r²SCAN gives an isolated 0.45 nm thick (110) slab of tetragonal tungsten silicide (WSi2) [I4/mmm, tetragonal] (2-atomic-layer-thick film) a density of states at the Fermi level of 0.663 states/(eV atom).